Computed values

SrPbO<sub>2</sub> (space group No. 11); r2SCAN+rVV10; hole mass m<sub>h</sub> at 17 degrees from [10−1] 0.97 m0; m*<sub>h</sub>,b 5.3 m0; hole mass m<sub>h</sub> at 14 degrees from [101] 7.3 m0
Li4FeRuO6 (space group C2); r2SCAN+U; stiffness matrix element C<sub>44</sub> 50.8 GPa; stiffness matrix element C<sub>55</sub> 53.9 GPa; stiffness matrix element C<sub>66</sub> 85.1 GPa; stiffness matrix element C<sub>15</sub> 21.8 GPa; stiffness matrix element C<sub>25</sub> -15.8 GPa; stiffness matrix element C<sub>35</sub> 1.5 GPa